Crystal, Symmetry, Case, Method, Remark, Result
FeCo4Ge(100), C2/m, 14.9 Å thick film, PBEsol, -, D(E) averaged from about 0.2 eV below to about 0.2 eV above EF 1.142 states/eV per atom; DOS spin polarization near EF -56.50 %; largest on-site spin moment 2.426 μB
PdCuIn4, I422, -, HSE06, doubtful, D(E) averaged from about 0.2 eV below to about 0.2 eV above EF 0.328 states/eV per atom
ThAu2In, -, "(110)-cut slab, approximately 12 Å thick, with Pd on the outermost Au sites", PBEsol, -, D(E) averaged from about 0.2 eV below to about 0.2 eV above EF 0.534 states/eV per atom
Hf2SiAsTe2, P-4m2, "nanosheet, 1L nanosheet", PBEsol, -, D(E) averaged from about 0.2 eV below to about 0.2 eV above EF 0.218 states/eV per atom
Y2ScAu, Imm2, -, PBEsol+SOC, -, D(E) averaged from about 0.2 eV below to about 0.2 eV above EF 1.004 states/eV per atom; mean Fermi speed 2.544 10⁵ m/s
Nb2Fe(100), I4/mmm, 7.8 Å thick film, vdW-DF-C09, -, D(E) averaged from about 0.2 eV below to about 0.2 eV above EF 1.334 states/eV per atom; DOS spin polarization near EF -7.38 %; largest on-site spin moment 2.313 μB
V2RhPd2, I4/mmm, -, LDA, -, D(E) averaged from about 0.2 eV below to about 0.2 eV above EF 0.776 states/eV per atom
Zr2NbIn(110), P4/mmm, 12.4 Å thick film, r2SCAN+D3(BJ), -, D(E) averaged from about 0.2 eV below to about 0.2 eV above EF 1.095 states/eV per atom